Calculated properties

Cu3SbTeS3 (space group R3m) by HSE06 => calculated band gap 0.00 eV
monoclinic Mg₂S₃O (space group P2₁) by r2SCAN-L => calculated band gap 1.88 eV
tetragonal Fe-Co-Pt compound FeCo₂Pt (space group P4/mmm) by mBEEF => calculated band gap 0.00 eV
trigonal lanthanum hafnium niobium oxide LaHfNbO₆ (space group P-31c), -0.5% (0001) biaxial strain by HSE06 => calculated band gap 5.43 eV
monoclinic ordered K₀.₅Rb₀.₅AlTe₂ (space group P2/m) by GW (G₀W₀@HSE06) => calculated band gap 3.23 eV
Al5P4Sb (space group I-4), -1.5% biaxial strain in the (001) plane by B1WC => calculated band gap 2.00 eV
In2GaPSb2 (space group P-4m2), on the lattice of In2GaAsSb2 by r2SCAN+rVV10+SOC => calculated band gap 0.00 eV
Sc5FeS6 (space group P-31m) by rev-vdW-DF2 (remark: not the ground state) => calculated band gap 0.00 eV
trigonal MgCd₅S₂Te₄ (space group P3m1), 6 GPa by HISS => calculated band gap 1.48 eV
D022 TaAl₃ (space group I4/mmm), under +2.25% shear between [100] and [001] by rSCAN => calculated band gap 0.00 eV; vs lab value: unstrained TaAl3 (I4/mmm): band gap = 0 eV (metallic, no gap)
trigonal TaNb₂SiC₄ (space group P3m1) by HSE06 => calculated band gap 0.00 eV
BiO2 (space group C2/c) by r2SCAN => calculated band gap 1.65 eV; vs lab value: optical gap = 2.0 eV (monoclinic, powder, UV-Vis diffuse reflectance)
orthorhombic silver zinc germanide Ag₄Zn₂Ge (space group Cmmm) by LDA => calculated band gap 0.00 eV
CaO2 (space group Immm), at 2.5 GPa by HSEsol => calculated band gap 3.95 eV
orthorhombic LaNi₂SbC (space group Cmcm) by LDA => calculated band gap 0.00 eV
cubic iron gallium nitride Fe₃GaN (space group Pm-3m) by MS0 => calculated band gap 0.00 eV
orthorhombic yttrium gallium aluminum nitride YGaAl₃N₅ (space group Imm2), +0.5% (100) biaxial strain by r2SCAN => calculated band gap 2.49 eV
cubic zinc platinum arsenide ZnPtAs (space group F-43m), in the MgPtAs lattice by HSE06 => calculated band gap 0.00 eV
tetragonal Hf-Zn-Al compound Hf₃ZnAl₂ (space group P4/mmm) by AM05 => calculated band gap 0.00 eV
orthorhombic radium strontium selenide Ra₃SrSe₄ (space group Cmmm) by PBEsol => calculated band gap 1.98 eV
rhombohedral ordered W₁.₅Mo₁.₅Al (space group R32) by r2SCAN => calculated band gap 0.00 eV
AlTlP2 (space group I-42d) by PBEsol => calculated band gap 0.94 eV
Cs4Mg2Zn2As3P (space group Fmm2) by OFR2 => calculated band gap 0.76 eV
Sr3PBr3 (space group Pm-3m), on the lattice of Ca3PBr3 by PBEsol => calculated band gap 0.88 eV